Calculated properties

When Ca₂Cu₃Al (P6₃/mmc, hexagonal) is calculated with DFT-r2SCAN, the ε_2^inter(0.5 eV) is 97, the ε_2^inter(0.75 eV) is 76, the ε_2^inter(1 eV) is 41, the ε_2^inter(1.25 eV) is 23, the ε_2^inter(1.5 eV) is 15 and the ε_2^inter(2 eV) is 16. When La₄RuSe₂S (P2/m, monoclinic) is calculated with r²SCAN+rVV10, the ε_2^inter(3 eV) is 8.9 and the ε_2^inter(5 eV) is 9.3. We ran DFT-r2SCAN on La₆CoRh₂Ir (R3, rhombohedral) and found that its ε_2^inter(0.5 eV) is 48, its ε_2^inter(0.75 eV) is 35, its ε_2^inter(1 eV) is 32, its ε_2^inter(1.25 eV) is 28, its ε_2^inter(1.5 eV) is 27 and its ε_2^inter(2 eV) is 18. We ran DFT-r2SCAN on Pd₂InSb (P-6m2, hexagonal) and found that its ε_2^inter(3 eV) is 10 and its ε_2^inter(5 eV) is 6.5. When LiCrAsO (Pmma, orthorhombic) is calculated with DFT-r2SCAN, the ε_2^inter(3 eV) is 9.1 and the ε_2^inter(5 eV) is 7.2. When Ca2PdCu3Sb4 (P-4m2) is calculated with DFT-r2SCAN, the ε_2^inter(0.5 eV) is 74, the ε_2^inter(0.75 eV) is 43, the ε_2^inter(1 eV) is 27, the ε_2^inter(1.25 eV) is 10, the ε_2^inter(1.5 eV) is 5.8 and the ε_2^inter(2 eV) is 7.7. When Zr₃TaNi₂ (Fmm2, orthorhombic) is calculated with DFT-r2SCAN, the ε_2^inter(0.5 eV) is 121, the ε_2^inter(0.75 eV) is 84, the ε_2^inter(1 eV) is 59, the ε_2^inter(1.25 eV) is 47, the ε_2^inter(1.5 eV) is 34 and the ε_2^inter(2 eV) is 24. When CaLa3Zn3 (Cmmm) is calculated with DFT-r2SCAN, the ε_2^inter(0.5 eV) is 81, the ε_2^inter(0.75 eV) is 61, the ε_2^inter(1 eV) is 38, the ε_2^inter(1.25 eV) is 31, the ε_2^inter(1.5 eV) is 28 and the ε_2^inter(2 eV) is 20.